* bare NiSi(010), in the setting Pnma, whose b is the shortest axis, N atom (in C6H18N3Sn; bonded to 2 C and Sn) of reacted Sn(NMe2)4 (split into C6H18N3Sn (on Ni and Si) and C2H6N (on Si)), coverage 0.44 per nm²: r2SCAN+rVV10 (remark: the thin slab distorts; the surface is metastable, as it has a lower form; other products may be lower) d_N-C 1.45 Å, d_N-Sn 2.07 Å, vertical distance above the highest heavy atom of the adsorbate-free surface 4.1 Å
* m-hafnium dioxide, nitrogen–lithium defect pair (N_O–Li_i), charge -1, spin 1/2, on the O site with 4 Hf at a mean 2.20 Å, about C1 symmetry, nucleus: Hf with 6 O at 2.07 to 2.30 Å, 1 N at 2.16 Å and 1 Li at 2.68 Å, 3.34 Å from the atom with the most spin: DFT-HSE06 (remark: this charge is never the stable one) atomic spin population (Voronoi partitioning) 0.116 electrons, PAW-sphere s spin population of the atom 0.001 electrons, PAW-sphere p spin population of the atom 0.002 electrons, integrated d spin density inside the atomic PAW sphere 0.103 electrons
* Si (elemental silicon) (P6_3/mmc), hexagonal-diamond structure, in shear on (0001) along [1-100], other stresses relaxed: HSE06 on r2SCAN geometries (remark: on a coarse k-mesh that may miss the band edges) band gap at the r2SCAN maximum stress 0.00 eV
* WC (tungsten monocarbide) (P-6m2), Zn in solid solution, rich limits set by the pure elements or spontaneous vacancies, ignoring other compounds: DFT-r2SCAN (remark: not checked against measurements) equilibrium interstitial diffusion activation energy Q in the W-rich limit, measured from its lowest-energy site 5.72 eV, equilibrium interstitial diffusion activation energy Q in the C-rich limit, measured from its lowest-energy site 6.19 eV
* bare Pt(111), C atom (in CO; bonded to O, and to 3 Pt of the surface; one of 2 alike) of the adsorbed product of the step Co(C5H5)(CO)* → Co(C5H5)* + CO* (earlier: CoCp(CO)2 dissociates at its bond to CO), coverage 0.94 per nm²: r2SCAN on r2SCAN+rVV10 geometries (remark: the program warned about the relaxation's electronic state; the product may have lower forms) initial-state Bader charge of C (no core hole) 0.88 e, Bader charge of C with the core hole (hole charge included) 0.12 e, increase in the adsorbate's Bader electron population with the core hole (an overestimate of the charge transfer) 1.20, spread of the C 1s initial-state shifts across like atoms (highest minus lowest) 0.09 eV
* AuAl2 (Fm-3m), Ca migration by the vacancy mechanism, on Al's site, paired with a vacancy of Al: DFT-r2SCAN (remark: not checked against measurements; activation energies built on it missed their lab check) migration energy for three-dimensional diffusion 1.23 eV, highest saddle-point energy for solute jumps, relative to the most stable solute–vacancy pair 1.23 eV
* fluorinated α-Al2O3(0001), θ(F) = 15.3 nm⁻², ligand transfer F* + TaCl5 → Cl* + TaFCl4, which hands Cl to a top Al atom (originally bonded to 3 O and 3 F), 1.37 nm² cell: transition-state theory on ωB97M-V//r2SCAN+rVV10 (remark: r2SCAN+rVV10 missed its lab check on barriers; a lower path may exist; a surface atom is also pulled from its site; the products lie above the transition state) log10 of the reaction rate per free site (s⁻¹) from the gas at 1 Torr and 150 °C -21.0, log10 of the reaction rate per free site (s⁻¹) from the gas at 1 Torr and 250 °C -16.8, log10 of the reaction rate per free site (s⁻¹) from the gas at 1 Torr and 350 °C -13.9, log10 of the kinetic constant in s⁻¹ for the adsorbed molecule passing over the barrier at 150 °C -13.1, log10 of the kinetic constant in s⁻¹ for the adsorbed molecule passing over the barrier at 250 °C -8.1, log10 of the kinetic constant in s⁻¹ for the adsorbed molecule passing over the barrier at 350 °C -4.8
* the gas-phase oxidative addition CuCp + CH3OH → CuH(CH3O)Cp: ωB97X-D3(BJ) (remark: a species has a lower, rearranged form) O···H distance for the cleaved bond in the product 2.45 Å, Mayer's bond order for the ruptured oxygen-hydrogen bond in the reaction product 0.05, product Cu-O bond length (bond formed by the reaction) 1.78 Å, MBO of the newly formed Cu–O bond in the product 0.87, product Cu-H bond length (bond formed by the reaction) 1.44 Å, MBO of the newly formed Cu–H bond in the product 0.79